Computed values

a-SiO₂ with an OH site density of 4.1 sites/nm², reaction O-H* + HfCl4 → O-HfCl3* + HCl at a full inhibitor layer of (dimethylamino)dimethyl(3,3,3-trifluoropropyl)silane (bound by SiMe2(C2H4CF3)(NMe2) + H* → SiC5H10F3* + C2H7N; 2.1 per nm²), 1.45 nm² periodic slab model by rev-vdW-DF2//r²SCAN+rVV10 (remark: not checked against measurements; one patch of a glass that a learned potential made; the slab has a lower form) -> transition-state energy relative to the separated reactants 0.41 eV, activation energy from the adsorbed state 0.83 eV, inhibitor-induced shift in transition-state energy (inhibited minus uninhibited surface, each at its best site) 0.88 eV, E(adsorbed products) − E(separated reactants) 0.16 eV, reaction energy from the separated reactants to the separated products 0.28 eV